{"formula": "Sc2CaS4", "sg": "Pnma", "xc": "r²SCAN with spin–orbit coupling", "undoped carriers of each sign (900 K) [per cm³]": 3.9e+15}
{"formula": "BaSe3", "sg": "P-421m", "xc": "r²SCAN+rVV10", "highest phonon frequency [cm-1]": 255, "highest longitudinal phonon frequency at gamma [cm-1]": 255, "mean phonon frequency [cm-1]": 117, "Debye temperature of the mean phonon frequency [K]": 225, "widest phonon gap [cm-1]": 93, "zero point energy [meV/atom]": 21.8}